crystal & space group & system & theory & remark & result \\
\hline
Ta6NbSbN8O8 & P1 & - & LAK & - & calculated E_g 2.72 eV \\
Hf2AgCd & P4mm & neutral Cd interstitial, under -1.5% of biaxial strain in the (001) plane, 32-atom cell, from the pure elements & DFT (PBE) & - & defect formation enthalpy ΔH_f 3.51 eV \\
tetragonal AlAs3Ga2 & I-4m2, #119 & (100) surface plane, 8.1 Å film & DFT (LDA) & - & E_vac − E_CBM 4.15 eV \\
tetragonal AlAsGeSe & P4/mmm, #123 & (110) surface plane, 8.2 Å film & rVV10 & doubtful: it includes the strain energy of another functional's geometry & surface energy γ 0.44 J m⁻² \\